r²SCAN+rVV10 gives a Hf₄Bi₃Te(001) slab (Pmmn, #59) an E_surf of 0.26 J m⁻².